At the transition-state theory on rev-vdW-DF2//r2SCAN+rVV10 level, MoO2Cl2 adsorbed on a full inhibitor layer of butanethiol (bound by BuSH → C4H9S* + ½ H2; 5.7 per nm²) on Ru(0001)-(2×2)-O (0.25 ML, hcp sites) (in-plane cell area 1.76 nm², pressure of the gas 10 Pa) (remark: not checked against measurements; with estimated vibrations) shows a log10 of the equilibrium fractional coverage by the intact molecule, ignoring reactions (400 °C) of -9.6.
According to transition-state theory on optB88-vdW//r2SCAN+rVV10, MoCl5 adsorbed on a full inhibitor layer of methanesulfonic acid (bound by MeSO3H → CH3SO3* + ½ H2; 5.6 per nm²) on TiN(100) (clean surface) (in-plane cell area 1.78 nm², pressure of the gas 10 Pa) (remark: not checked against measurements; the adsorbed precursor is ionized, so this holds only at about one per cell; with estimated vibrations) has a log10 of the equilibrium fractional coverage by the intact molecule, ignoring reactions (400 °C) of -6.1.
According to transition-state theory on optB88-vdW//r2SCAN+rVV10, trihydrido(trimethylamine)aluminium adsorbed on a full inhibitor layer of butanethiol (bound by BuSH → C4H9S* + ½ H2; 6.1 per nm²) on Cu(111) (clean surface) (in-plane cell area 1.48 nm², pressure of the gas 10 Pa) (remark: not checked against measurements; with estimated vibrations) has a log10 of the equilibrium fractional coverage by the intact molecule, ignoring reactions (250 °C) of -9.3.
At the transition-state theory on optB88-vdW//r2SCAN+rVV10 level, H2 adsorbed on wurtzite CoO(0001) with 5.7 bridging OH per nm² (a model of cobalt's native oxide), carrying the product of RuCp2 → C10H9Ru* + H* (by C-H scission, and then H2O leaves to the gas, taking the surface's OH with it) (in-plane cell area 1.40 nm², pressure of the gas 10 Pa) (remark: not checked against measurements; the precursor's own reaction is doubtful; this method nearly closes the oxide's gap) shows a log10 of the equilibrium fractional coverage by the intact molecule, ignoring reactions (250 °C) of -7.8.
According to transition-state theory on optB88-vdW//r2SCAN+rVV10, HfCl4 adsorbed on a full inhibitor layer of butanethiol (bound by BuSH + OH* → C4H9S* + H2O; 3.8 per nm²) on OH-terminated monoclinic HfO2(-111) (2.3 terminal and 2.3 bridging OH nm⁻²) (in-plane cell area 1.31 nm², pressure of the gas 10 Pa) (remark: not checked against measurements; it binds more strongly between the inhibitors; rates may be too high at low temperature; with estimated vibrations) has a log10 of the equilibrium fractional coverage by the intact molecule, ignoring reactions (250 °C) of -4.7.
According to transition-state theory on r2SCAN+rVV10, tetrakis(dimethylamido)hafnium adsorbed on a full inhibitor layer of CF3C2H4SH (bound by CF3C2H4SH → C3H4SF3* + ½ H2; 6.1 per nm²), less one molecule per cell, on bare W(110) (1.48 nm² cell, gas at 10 Pa) (remark: not checked against measurements; the reference layer relaxed to a lower form; with estimated vibrations) has a log10 of the equilibrium fractional coverage by the intact molecule, ignoring reactions (250 °C) of -10.0.
According to transition-state theory on HSE06-D3(BJ)//r2SCAN+rVV10, H2 adsorbed on amorphous MoO3 with 4.1 OH per nm² (a model of molybdenum's native oxide), carrying the product of Ru(PhEt)(Et-chd) → Ru(PhEt)* + Et-chd (1.46 nm² cell, gas at 10 Pa) (remark: not checked against measurements; a structure isn't fully relaxed; includes a rearrangement of the surface; its electronic state is in doubt; one patch of a glass that a learned potential made; the precursor's own reaction is doubtful) has a log10 of the equilibrium fractional coverage by the intact molecule, ignoring reactions (250 °C) of -4.5.
According to transition-state theory on optB88-vdW//r2SCAN+rVV10, HfCl4 adsorbed on a full inhibitor layer of aniline (bound by aniline → C6H6N* + ½ H2; 3.0 per nm²), less one molecule per cell, on Rh(111) (clean surface) (in-plane cell area 0.99 nm², pressure of the gas 10 Pa) (remark: not checked against measurements; its electronic state is in doubt; r2SCAN+rVV10's magnetism here may be an artefact; the inhibitors move aside, over an unknown barrier; with estimated vibrations) has a log10 of the equilibrium fractional coverage by the intact molecule, ignoring reactions (250 °C) of 0.0.
At the transition-state theory on r2SCAN+rVV10 level, HfCl4 adsorbed on bare tetragonal W2N(001), β-Mo2N-type (in-plane cell area 1.46 nm², pressure of the gas 10 Pa) (remark: not checked against measurements; the slab has a lower form) shows a log10 of the equilibrium fractional coverage by the intact molecule, ignoring reactions (250 °C) of 0.0.
According to transition-state theory on rev-vdW-DF2//r2SCAN+rVV10, bis(ethylcyclopentadienyl)ruthenium adsorbed on a full inhibitor layer of benzoic acid (bound by PhCOOH + OH* → C7H5O2* + H2O; 3.4 per nm²) on a-SiO2 slab with 4.1 surface OH per nm² (in-plane cell area 1.45 nm², pressure of the gas 10 Pa) (remark: not checked against measurements; one patch of a glass that a learned potential made; the slab has a lower form; with estimated vibrations) has a log10 of the equilibrium fractional coverage by the intact molecule, ignoring reactions (250 °C) of -8.5.
At the transition-state theory on optB88-vdW//r2SCAN+rVV10 level, MoCl5 adsorbed on a full inhibitor layer of butanethiol (bound by BuSH → C4H9S* + ½ H2; 5.0 per nm²), less one molecule per cell, on Mo(110) with a (2×1) array of threefold-coordinated O adatoms at a coverage of 0.5 ML (in-plane cell area 1.82 nm², pressure of the gas 10 Pa) (remark: not checked against measurements; each molecule is taken to wait as the bound ion; the adsorbed precursor is ionized, so this holds only at about one per cell; the reference layer relaxed to a lower form; with estimated vibrations) shows a log10 of the equilibrium fractional coverage by the intact molecule, ignoring reactions (400 °C) of -2.3.
According to transition-state theory on HSE06-D3(BJ)//r2SCAN+rVV10, bis(ethylcyclopentadienyl)ruthenium adsorbed on a full inhibitor layer of (3-aminopropyl)triethoxysilane (bound by APTES → SiC9H22NO3* + H*; 1.7 per nm²), less one molecule per cell, on a-Si3N4 surface bearing 4.3 NH2 groups and 4.3 NH groups per nm² (in-plane cell area 1.16 nm², pressure of the gas 10 Pa) (remark: not checked against measurements; one patch of a glass that a learned potential made; the slab has a lower form; with estimated vibrations) has a log10 of the equilibrium fractional coverage by the intact molecule, ignoring reactions (250 °C) of -3.1.
At the transition-state theory on rev-vdW-DF2//r2SCAN+rVV10 level, MoO2Cl2 adsorbed on a full inhibitor layer of (dimethylamino)dimethyl(octyl)silane (bound by SiMe2(nOct)(NMe2) + H* → SiC10H23* + C2H7N; 2.7 per nm²) on a-Al2O3 slab with 7.2 surface OH per nm² (in-plane cell area 1.11 nm², pressure of the gas 10 Pa) (remark: not checked against measurements; one patch of a glass that a learned potential made; the slab has a lower form; with estimated vibrations) shows a log10 of the equilibrium fractional coverage by the intact molecule, ignoring reactions (400 °C) of -9.0.
At the transition-state theory on optB88-vdW//r2SCAN+rVV10 level, H2O adsorbed on a full inhibitor layer of 3-hexyne (bound by hexyne → C6H9* + H*; 2.6 per nm²) on bare TiSi2 (C54) (001) (in-plane cell area 1.57 nm², pressure of the gas 10 Pa) (remark: r2SCAN+rVV10 missed its lab check on layers' densities and losses; the slab has a lower form) shows a log10 of the equilibrium fractional coverage by the intact molecule, ignoring reactions (250 °C) of -9.6.
According to transition-state theory on optB88-vdW//r2SCAN+rVV10, tetrakis(dimethylamido)hafnium adsorbed on a full inhibitor layer of 3-hexyne (bound by hexyne → C6H9* + ½ H2; 3.2 per nm²), less one molecule per cell, on clean c-TaN(100), distorted (in-plane cell area 1.54 nm², pressure of the gas 10 Pa) (remark: not checked against measurements; its electronic state is in doubt; the ideal slab's distortion is peculiar to this cell; with estimated vibrations) has a log10 of the equilibrium fractional coverage by the intact molecule, ignoring reactions (250 °C) of -4.2.
According to transition-state theory on r2SCAN+rVV10, H2 adsorbed on amorphous WO3 with 4.1 OH per nm² (a model of tungsten's native oxide), carrying the product of O-H* + Ru(cymene)(chd) → O-Ru(chd)(cymene·H)* (1.46 nm² cell, gas at 10 Pa) (remark: not checked against measurements; one patch of a glass that a learned potential made) has a log10 of the equilibrium fractional coverage by the intact molecule, ignoring reactions (250 °C) of -7.2.